DFT results

Formula  Space group  Case  Functional  Remark  Theoretical maximum gap around the Fermi energy [eV]
BaCaW2O8  I-4  In_Ca, on 1 of 4 sublattice sites  DFT (PBE)  doubtful  1.876